Simulation summary

Task: estimate the HSE06@PBE result for trigonal GaB₂N₃ (space group No. 156).
Answer: computed band gap 4.02 eV